DFT results

compound & space group & theory & total magnetic moment per atom [μB per atom] \\
\hline
monoclinic lithium zirconium chloride & - & r2SCAN+rVV10 & 0.00 \\
NiP$_2$ (nickel diphosphide) & Pnnm & DFT-r2SCAN & 0.00 \\